r²SCAN gives a Cl<sub>C</sub> center in rhombohedral Ni<sub>3</sub>C (1-in-8 replacement) a lattice constant a of 4.639 Å, a lattice constant c of 12.81 Å, a mean distance from the doped site to its 6 nearest neighbours of 2.115 Å and a change in volume per atom of 3.850 %.
r²SCAN predicts that an Ag<sub>Cu</sub> center (next to 10 Cu and 2 Ti) in TiCu<sub>8</sub> [I4/mmm] (1-in-24 replacement) has a lattice constant a of 7.791 Å, a lattice constant c of 3.639 Å, a mean distance from the doped site to its 12 nearest neighbours of 2.637 Å and a change in volume per atom of 1.888 %.
r²SCAN predicts that Ga<sub>2</sub>AlPSb<sub>2</sub> [Cm] has a lattice constant a of 7.226 Å, a lattice constant b of 12.55 Å and a lattice constant c of 4.175 Å.
r²SCAN gives Cu<sub>2</sub>WO<sub>5</sub> [C2/m] a lattice constant a of 9.543 Å, a lattice constant b of 6.476 Å and a lattice constant c of 8.079 Å.
r²SCAN predicts that a Zn<sub>Mg</sub> center in MgPd<sub>4</sub>In<sub>3</sub> [I4/mmm] (1-in-4 replacement) has a lattice constant a of 4.595 Å, a lattice constant c of 12.82 Å, a mean distance from the doped site to its 8 nearest neighbours of 2.732 Å and a change in volume per atom of -0.617 %.
rVV10 gives a Cu<sub>Fe</sub> center in FeZrBr<sub>6</sub> [C2/m] (1-in-4 replacement) a lattice constant a of 6.615 Å, a lattice constant b of 11.38 Å, a lattice constant c of 6.280 Å, a mean distance from the doped site to its 6 nearest neighbours of 2.677 Å and a change in volume per atom of 0.379 %.
GGA-PBEsol predicts that Ba<sub>2</sub>Ag<sub>4</sub>Sn<sub>3</sub>Ge [P-4m2] has a lattice constant a of 4.744 Å and a lattice constant c of 11.14 Å.
r²SCAN predicts that an Ir<sub>Mg</sub> center in ringwoodite (Mg<sub>2</sub>SiO<sub>4</sub>) (1-in-8 replacement) has a lattice constant a of 8.133 Å, a mean distance from the doped site to its 6 nearest neighbours of 2.170 Å and a change in volume per atom of 2.607 %.
GGA-PBEsol predicts that an Ir<sub>Sn</sub> center in SrSnO<sub>3</sub> [Imma] (1-in-6 replacement) has a lattice constant a of 5.671 Å, a lattice constant b of 8.017 Å, a lattice constant c of 5.746 Å, a mean distance from the doped site to its 6 nearest neighbours of 2.020 Å and a change in volume per atom of -1.317 %.
HSE predicts that RaBiO<sub>2</sub>I [Cmcm] has a lattice constant a of 6.206 Å, a lattice constant b of 14.86 Å and a lattice constant c of 5.866 Å.
GGA-PBEsol predicts that Fe<sub>3</sub>Co<sub>4</sub>Al [P4/mmm] has a lattice constant a of 3.969 Å and a lattice constant c of 5.626 Å.
r²SCAN gives a Hf<sub>Nb</sub> center in scheelite LaNbO<sub>4</sub> (25% Hf-doped) a lattice constant a of 5.432 Å.
r²SCAN gives a Ru<sub>Ir</sub> center in MgNbIrNi [F-43m] (1-in-8 replacement) a lattice constant a of 6.186 Å, a mean distance from the doped site to its 8 nearest neighbours of 2.672 Å and a change in volume per atom of -0.159 %.
r²SCAN predicts that SrYCuSeTe2 [Cmcm] has a lattice constant a of 4.283 Å, a lattice constant b of 14.39 Å and a lattice constant c of 10.81 Å.
r²SCAN predicts that GeSi<sub>6</sub>C [Pmm2] has a lattice constant a of 3.669 Å, a lattice constant b of 3.671 Å and a lattice constant c of 10.47 Å.
r²SCAN gives Ga substituting for Au (site 3 of 3) in Au5Ag [P-6m2] (5% Ga) a lattice constant a of 2.893 Å, a lattice constant c of 14.45 Å, a mean distance from the doped site to its 12 nearest neighbours of 2.902 Å and a change in volume per atom of -0.215 %.
r²SCAN gives La<sub>9</sub>Co<sub>2</sub>Sn<sub>3</sub> [P-3m1] a lattice constant a of 7.383 Å and a lattice constant c of 9.053 Å.
r²SCAN gives Ca<sub>2</sub>GeS<sub>4</sub> [Ama2] a lattice constant a of 9.552 Å, a lattice constant b of 9.921 Å and a lattice constant c of 6.874 Å.
r2SCAN+rVV10 gives an In<sub>Pt</sub> center (site 1 of 2) in TiSn<sub>2</sub>Pt<sub>2</sub>Se<sub>10</sub> [P3m1] (1-in-6 replacement) a lattice constant a of 3.750 Å, a lattice constant c of 29.23 Å, a mean distance from the doped site to its 6 nearest neighbours of 2.718 Å and a change in volume per atom of 1.330 %.
r²SCAN predicts that a Ge<sub>Sb</sub> center in Ca<sub>3</sub>InNSb<sub>2</sub> [Immm] (1-in-10 replacement) has a lattice constant a of 4.596 Å, a lattice constant b of 4.727 Å, a lattice constant c of 15.89 Å, a mean distance from the doped site to its 9 nearest neighbours of 3.180 Å and a change in volume per atom of -0.649 %.
r²SCAN predicts that Sn substituting for Sb in Ca6PdSb2 [P-62m] (16.7% Sn) has a lattice constant a of 8.324 Å, a lattice constant c of 4.544 Å, a mean distance from the doped site to its 9 nearest neighbours of 3.309 Å and a change in volume per atom of 0.361 %.
r2SCAN+D3(BJ) predicts that a Nb<sub>Ta</sub> center in 2Ha-TaSe<sub>2</sub> (1-in-8 replacement) has a lattice constant a of 3.453 Å, a lattice constant c of 12.97 Å, a mean distance from the doped site to its 6 nearest neighbours of 2.599 Å and a change in volume per atom of 0.284 %.
r²SCAN gives Pb substituting for In in InAl3P4 [P-4m2] (1 in 4) a lattice constant a of 3.949 Å, a lattice constant c of 11.26 Å, a mean distance from the doped site to its 4 nearest neighbours of 2.682 Å and a change in volume per atom of 1.242 %.
GGA-PBEsol predicts that MgSnZn<sub>2</sub>O<sub>4</sub> [Cm] has a lattice constant a of 12.00 Å, a lattice constant b of 3.352 Å and a lattice constant c of 5.597 Å.